DFT results

At the r2SCAN + T-matrix and Boltzmann transport level, interstitial F in zinc-blende InAs in F-43m (charge -1, no free-carrier scattering, 1e20 defects/cm³) (remark: this method missed its lab check on dopants that give free carriers; the defect's scattering is probably a little low; the host's gap nearly or wholly closes in this functional) shows a thermal conductivity (lattice part, 200 K) of 24.3 W m-1 K-1, a thermal conductivity (lattice part, 400 K) of 12.6 W m-1 K-1 and a thermal conductivity (lattice part, 600 K) of 8.26 W m-1 K-1. According to PBEsol on HSE06 geometries, the H–Li complex (H_i–Li_Zn) in monoclinic IGZO in P2/m (Ga and Zn ordered in rows, charge +1, spin 1/2, about C1 symmetry, nucleus: Zn with 4 O at 1.93 to 1.98 Å, 2.53 Å from the atom with the most spin) has a ⁶⁷Zn quadrupolar coupling constant C_Q of -6.49 MHz and a local spin population from Voronoi analysis of 0.023 electrons. According to HSE06 on r2SCAN geometries, an O atom (bonded to 1 In and 3 Zn; 2.49 Å from the defect) at interstitial H (charge -1; as H on metal; nearest metals Zn at 1.6 Å, Zn at 1.8 Å, In at 2.2 Å, Zn at 2.6 Å and Zn at 3.4 Å) in amorphous indium zinc oxide with an atomic In:Zn ratio of 1:3 (remark: such values missed their lab check; a learned potential made the glass; usually not the lowest form at this charge; includes a lasting rearrangement of the glass) has a nuclear quadrupole coupling constant C_Q of ¹⁷O of 2.95 MHz. At the HSE06 hybrid DFT level, the B–Al complex (BSi–AlSi) in α-quartz silica in P3_221 (charge -1, spin 1/2, about C1 symmetry, nucleus: Si with 4 O at 1.60 to 1.62 Å, 3.61 Å from the atom with the most spin) (remark: HSE06, which gave the structure, may spread the hole too far; the isotropic part lacks core polarization) shows a ²⁹Si Fermi contact term of 1.69 MHz and an axial component b of the ²⁹Si hyperfine tensor (A∥ = a + 2b) of -0.65 MHz.